Simulation summary

tetragonal Hf<sub>3</sub>CoRu<sub>2</sub> (space group P4/mmm, tetragonal) | r²SCAN | relative change in magnetic moment per unit volumetric strain, (dM/M)/(dV/V): 1.81 | B: 185 GPa